Calculated properties

1. reaction Ru(C6H6)(chd)* → Ru(chd)* + C6H6* on Al-terminated RuAl(100) precovered with 22.3 Ru per nm², 1.61 nm² cell, chd: 1,3-cyclohexadiene: harmonic transition-state theory on RPBE//rev-vdW-DF2 (remark: the saddle has no imaginary mode on a rigid slab; the program warned about an electronic state; the search may have missed a lower arrangement of the layer; an earlier saddle may be higher; may be too fast, as any rise to the separated fragments isn't counted) base-10 logarithm of the reactive sticking coefficient at 300 °C 0.0
2. reaction Rh(acac)(cod)* → Rh(acac)* + cod* on Rh(211) precovered with 5.6 Al per nm², 1.78 nm² cell, acac: acetylacetonate, cod: 1,5-cyclooctadiene: harmonic transition-state theory on rev-vdW-DF2 (remark: this method missed its lab check on clean surfaces' barriers; may be too fast, as any rise to the separated fragments isn't counted) base-10 logarithm of the reactive sticking coefficient at 300 °C 0.0
3. C2H2* → CHC* + H* on Ru/Si-terminated CsCl-type RuSi(110) with 14.4 Si/nm² preadsorbed, cell cross-section 0.97 nm^2: harmonic transition-state theory on r2SCAN+rVV10//rev-vdW-DF2 (remark: the same calculation in rev-vdW-DF2 missed its lab check on clean surfaces' barriers; the barrier may be too high, as the path starts above the reactants' lowest state; the surface itself rearranges; the barrier may be too low, as DFT didn't follow the whole path) base-10 logarithm of the reactive sticking coefficient at 300 °C 0.0
4. the reaction WBr5* → WBr4* + Br* on Si-terminated tetragonal WSi2(112) precovered with 4.8 CH3 per nm², 1.24 nm² cell: harmonic transition-state theory on rev-vdW-DF2 (remark: this method missed its lab check on clean surfaces' barriers; the surface itself rearranges; the layer rearranges into a higher form than its reference, and a lower one may exist; any barrier to entering the layer is left out; may be too fast, as any rise to the separated fragments isn't counted) log10 of the reactive sticking coefficient at 300 °C, neglecting site blocking by the layer -3.1
5. the reaction O2* → 2 O* on Ru(10-15) precovered with 2.4 Me-amd per nm², 1.69 nm² cell, Me-amd: N,N'-dimethylacetamidinate: harmonic transition-state theory on rev-vdW-DF2 (remark: this method missed its lab check on clean surfaces' barriers; any barrier to entering the layer is left out) log10 of the reactive sticking coefficient at 300 °C, neglecting site blocking by the layer 0.0
6. SiH3CH3* dissociation to SiH2CH3* + H* on the (111) face of Si-terminated CoSi2 carrying 0.7 diisopropyl-diazabutadiene per nm², 1.49 nm² cell, iPr-dad: 1,4-diisopropyl-1,4-diazabutadiene: harmonic transition-state theory on rev-vdW-DF2 (remark: this method missed its lab check on clean surfaces' barriers; any barrier to entering the layer is left out; DFT didn't follow the whole path; an earlier saddle may be higher) log10 of the reactive sticking coefficient at 300 °C, neglecting site blocking by the layer -0.7
7. the reaction Co(CH2CHCH2)(CO)3* → Co(CH2CHCH2)(CO)2* + CO* on Co/Si-terminated CoSi(100) precovered with 20.5 Co per nm², 1.56 nm² cell: harmonic transition-state theory on r2SCAN+rVV10//rev-vdW-DF2 (remark: the same calculation in rev-vdW-DF2 missed its lab check on clean surfaces' barriers; the energy of spin polarization is rev-vdW-DF2's; the barrier may be far too high, as the top wasn't joined to the reactant; no saddle, as the path falls straight to the products; the slab's lower magnetic state isn't used; may be too fast, as any rise to the separated fragments isn't counted) base-10 logarithm of the reactive sticking coefficient at 300 °C 0.0
8. MoO2Br2* → MoOBr2* + O* on Mo(321) precovered with 7.2 CO/nm², cell cross-section 1.11 nm^2: harmonic transition-state theory on rev-vdW-DF2 (remark: this method missed its lab check on clean surfaces' barriers; the layer rearranges into a higher form than its reference, and a lower one may exist; may be too fast, as any rise to the separated fragments isn't counted) log10 of the reactive sticking coefficient at 300 °C, neglecting site blocking by the layer 0.0
9. reaction SiH2Cl2* → SiHCl2* + H* on Si-terminated IrSi(011) (axes b < a < c) precovered with 5.1 F per nm², cell cross-section 1.57 nm^2: harmonic transition-state theory on optB88-vdW//rev-vdW-DF2 (remark: the same calculation in rev-vdW-DF2 missed its lab check on clean surfaces' barriers; any barrier to entering the layer is left out) log10 of the reactive sticking coefficient at 300 °C, neglecting site blocking by the layer -0.2
10. the reaction Ir(CH2CHCHCH2)(Cp)* → Ir(CH2CHCCH2)(Cp)* + H* on Ir(111) precovered with 5.6 NH per nm², 1.61 nm² cell: harmonic transition-state theory on optB88-vdW//rev-vdW-DF2 (remark: the same calculation in rev-vdW-DF2 missed its lab check on clean surfaces' barriers; the layer has a lower arrangement that the search missed; counts from the reactant's rearranged layer; the top may be too high, as its layer is in a higher form than the reactant's; the search may have missed a lower arrangement of the layer; any barrier to entering the layer is left out; may be too fast, as any rise to the separated fragments isn't counted) log10 of the reactive sticking coefficient at 300 °C, neglecting site blocking by the layer -5.8
11. reaction Sc(MeCp)3* → Sc(MeCp)2* + (MeCp)* on Al/Sc-terminated Al3Sc(111) precovered with 2.5 CH3CH(CH2)CH3 per nm², cell cross-section 2.03 nm^2: harmonic transition-state theory on optB88-vdW//rev-vdW-DF2 (remark: the same calculation in rev-vdW-DF2 missed its lab check on clean surfaces' barriers; the barrier may be too high, as the path starts above the reactants' lowest state; any barrier to entering the layer is left out; only an estimate, as no saddle converged; may be too fast, as any rise to the separated fragments isn't counted) log10 of the reactive sticking coefficient at 300 °C, neglecting site blocking by the layer -2.2
12. decomposition of SiH3Cl* to SiH3* + Cl* over silicon-terminated TaSi2(10-12) with preadsorbed iodine (6.5 atoms/nm²), cell cross-section 1.53 nm^2: harmonic transition-state theory on RPBE//rev-vdW-DF2 (remark: the barrier may be far too high, as the path may not begin at the reactant's lowest pose; the surface itself rearranges; the search may have missed a lower arrangement of the layer) log10 of the reactive sticking coefficient at 300 °C, neglecting site blocking by the layer -29.9
13. the reaction Si3H8* → SiH3SiHSiH3* + H* on Si-terminated Mo3Si(110) precovered with 3.0 CO per nm², 1.35 nm² cell: harmonic transition-state theory on RPBE//rev-vdW-DF2 log10 of the reactive sticking coefficient at 300 °C, neglecting site blocking by the layer -3.1
14. reaction Ni(iPr-amd)2* → Ni(CH3CH(CH3)NC(CH2)NCH(CH3)CH3)(iPr-amd)* + H* on Ni/Si-terminated NiSi(111) precovered with 3.9 Cl per nm², 1.54 nm² cell, iPr-amd: N,N'-diisopropylacetamidinate: harmonic transition-state theory on r2SCAN+rVV10//rev-vdW-DF2 (remark: the same calculation in rev-vdW-DF2 missed its lab check on clean surfaces' barriers; the saddle has no imaginary mode on a rigid slab; the surface itself rearranges; the layer rearranges into a higher form than its reference, and a lower one may exist; the search may have missed a lower arrangement of the layer; may be too fast, as any rise to the separated fragments isn't counted) log10 of the reactive sticking coefficient at 300 °C, neglecting site blocking by the layer -1.4
15. Al(C2H5)3* ⟶ Al(C2H5)2* + C2H5* on Al/Ir-terminated IrAl(110) with a CH2CHCH2 areal density of 2.9 per nm², cell cross-section 1.02 nm^2: harmonic transition-state theory on RPBE//rev-vdW-DF2 (remark: the barrier may be too high, as the path starts above the reactants' lowest state; the layer rearranges into a higher form than its reference, and a lower one may exist; no saddle was found on the path; may be too fast, as any rise to the separated fragments isn't counted) log10 of the reactive sticking coefficient at 300 °C, neglecting site blocking by the layer -30.3
16. reaction HCl* → Cl* + H* on Ni-terminated δ-Ni2Si(100) (axes b < a < c) precovered with 3.8 SiCl per nm², cell cross-section 1.05 nm^2: harmonic transition-state theory on rev-vdW-DF2 (remark: this method missed its lab check on clean surfaces' barriers; any barrier to entering the layer is left out) log10 of the reactive sticking coefficient at 300 °C, neglecting site blocking by the layer 0.0